At the HSE06 on r2SCAN geometries level, GaAs (space group F-43m) (in tension along [100], other stresses relaxed) (remark: the same calculation in r2SCAN missed its lab check; a rough estimate, from a coarse k-mesh) shows an ideal tensile strength (estimated at r2SCAN's peak strain) of 23.0 GPa.
According to r2SCAN, an ordered alloy with Ti substituting for 1 of 16 Si atoms in silicon (space group Fd-3m) (neutral Si15Ti supercell, space group F-43m, uniaxial tension along [111], all other stress components relaxed) (remark: not checked against measurements; earlier instabilities weren't tested) has an ideal tensile strength (first peak of the true stress) of 18.1 GPa, an engineering tensile strain at the peak stress of 18.4 % and a change in the ideal tensile strength from the pure host's of -15.3 %.
At the PBEsol level, a perfect crystal of bcc Mo (pulled normal to (321) at 0 K with the lateral lattice held and no shear, in its smallest cell, which allows no slip) (remark: not checked against measurements) shows an ideal tensile strength (the highest normal stress) of 45.6 GPa.
According to RPBE, substitutional Bi at the Σ5(210)[001] symmetric tilt grain boundary in fcc Cu (uniaxial tensile strain along the GB normal at 0 K with fixed transverse dimensions, one bismuth atom per 0.14 nm² of GB, bicrystal of 30 sites, 3.6 Å wide at its narrowest, 12 Å between GBs) (remark: not checked against measurements; usually a few % past an instability) has an ideal tensile strength (the highest normal stress) of 8.5 GPa.
At the HSE06 on r2SCAN geometries level, an ordered alloy with Fe substituting for 1 of 8 Al atoms in aluminum nitride (space group P6_3mc) (hexagonal wurtzite, P3m1-symmetric Al7FeN8 cell with no net charge, stretched along [0001], free of lateral and shear stress) (remark: not checked against measurements; earlier instabilities weren't tested) shows an ideal tensile strength (estimated at r2SCAN's peak strain) of 40.8 GPa.
At the r2SCAN level, an ordered alloy with Al substituting for 1 of 6 Ga atoms in gallium nitride (space group P6_3mc) (hexagonal wurtzite, P31m-symmetric Ga5AlN6 cell with no net charge, stretched along [0001], free of lateral and shear stress) (remark: not checked against measurements; earlier instabilities weren't tested) shows an ideal tensile strength (first peak of the true stress) of 35.8 GPa, an engineering tensile strain at the peak stress of 13.6 % and a change in the ideal tensile strength from the pure host's of 3.4 %.
According to RPBE, trigonal silica (space group P3_121) (α-quartz type, under purely uniaxial tensile stress along [10-1-1]) (remark: the same calculation in r2SCAN missed its lab check; the structure may change to another form before the highest stress; the functionals may not fail in the same way; the indices depend on the axes' setting, which may be turned 180° about c from the usual one) has an ideal tensile strength (first peak of the true stress) of 42.0 GPa.